Calculated properties

vdW-DF2 gives a free-standing 2D crystal of Hf1 S6 Zr1 an E_vac − E_VBM of 6.2 eV.
r2SCAN predicts that Al3P2As in Imm2 (remark: doubtful: it includes the strain energy of another functional's geometry) has a ΔEf of -0.7 eV per atom.
LDA gives H1 In1 O2(100) in Pmn21 (6.5 Å thick film) (remark: doubtful) a minimum atomic pair distance r_min of 1.117 Å.
HSE06@PBE predicts that Br2 Cs1 K1(11-20) in R-3m (9.9 Å thick film) has an electron affinity χ of 1.5 eV.